Simulation summary

Compound & Case & Theory & Remark & Result \\
\hline
a-In–Ga–Zn–O with cation ratio In:Ga:Zn = 2:1:3 & 12 Ga atoms, melt-quench model no. 7, without defects & LAK on r2SCAN geometries & such values missed their lab check; a learned potential made the glass & overall mean magnitude of the ⁷¹Ga NMR quadrupolar coupling C_Q 16.1 MHz; mean absolute ⁷¹Ga quadrupolar coupling constant C_Q over the 11 sites coordinated by 4 O atoms 15.7 MHz \\
amorphous ternary oxide containing indium and gallium in a mole ratio of 3 to 1 & 18 Ga atoms, melt-quench model no. 8, without defects & r2SCAN with semicore states & such values missed their lab check; a learned potential made the glass & overall mean magnitude of the ⁷¹Ga NMR quadrupolar coupling C_Q 19.7 MHz; mean absolute ⁷¹Ga quadrupolar coupling constant C_Q over the 8 sites coordinated by 4 O atoms 22.5 MHz; mean absolute ⁷¹Ga quadrupolar coupling constant C_Q over the 9 sites coordinated by 5 O atoms 17.1 MHz \\